Calculated properties

## SiMe3F adsorbed on bare W(110), coverage 0.88 per nm², intact
r2SCAN+rVV10 results
shortest bond length between an F atom of the adsorbate and an W atom of the surface: 2.31 Å
largest change in d(Si–F) from the free to the adsorbed molecule: 0.050 Å